{"compound": "wurtzite GaN", "space_group": "P63mc", "system": "Fe on Ga's site next to interstitial Li, charge 0, spin 2, about Cs symmetry, nucleus: Fe with 4 N at 1.97 to 2.15 Å and 1 Li at 2.33 Å, part of the defect and with the most spin", "method": "DD-PBE0 on HSE06 geometries", "remark": "transition-metal guests' couplings missed their lab check; the orbital term is left out, and may be large", "⁵⁷Fe isotropic HFC constant [MHz]": -10.9, "anisotropic ⁵⁷Fe hyperfine coupling constant b (A∥ = a + 2b) [MHz]": 5.66}